First-principles data

Q: What does LDA give for rhombohedral Sn₂SeS₃ [R3̄m]?
A: The enthalpy of mixing ΔH_mix from the R3̄m end members SnSe₂ and SnS₂ is 4.285 meV per atom.

Q: What does SCAN+rVV10 give for rhombohedral Sn₄Se₇S [R3m]?
A: The enthalpy of mixing ΔH_mix from the R3̄m end members SnSe₂ and SnS₂ is 3.170 meV per atom.